{"formula": "Ag2MgGeO4", "sg": "Pc", "xc": "HSE06 hybrid DFT", "remark": "with a line 93% as strong at 753 cm⁻¹", "strongest IR-active phonon frequency from the HSE06 hybrid functional [cm⁻¹]": 470}